First-principles data

compound  system  theory  remark  Bader charge of the Hf atom [e]  summed ligand Bader charge [e]  Hf atom outward displacement [Å]  bond length from the Hf atom to its nearest bonded surface atom [Å]  number of bonds still linking the Hf atom to the surface
chlorine-terminated m-HfO₂(1̄11) with a Cl surface density of 9.2 nm⁻²  top Hf atom (originally bonded to 4 O and 3 Cl) carrying 1 CNCH3, simulation cell with a 1.31 nm² cross-section parallel to the surface  r2SCAN+rVV10  includes the strain of a crowded layer  2.53  0.08  2.83  2.07  3
fluorinated (1̄11)-oriented slab of monoclinic HfO₂ with 18.3 × 10¹⁴ fluorine atoms per cm²  top Hf atom (originally bonded to 6 F; already out on the surface, 6.3 Å from its lattice site) carrying 1 OH (the surface has 1 F fewer), for a reconstructed variant of the surface, lateral cell area 1.31 nm²  r2SCAN+rVV10  the surface has many rebuilt forms, and lower ones may exist; the surface is metastable, as it has a lower form  2.84  -0.65  -1.31  2.09  3